| compound | case | method | remark | minimum interatomic separation R_min in a collision at 1 eV [Å] | minimum interatomic separation R_min in a collision at 3 eV [Å] | minimum interatomic separation R_min in a collision at 10 eV [Å] | minimum interatomic separation R_min in a collision at 30 eV [Å] | minimum interatomic separation R_min in a collision at 100 eV [Å] | minimum interatomic separation R_min in a collision at 300 eV [Å] |
|---|---|---|---|---|---|---|---|---|---|
| nickel–strontium neutral-atom pair in isolation | lowest electronic state found, head-on collision, by centre-of-mass energy | scalar-relativistic LDA | not checked against measurements | 1.624 | 1.554 | 1.416 | 1.235 | 1.003 | 0.798 |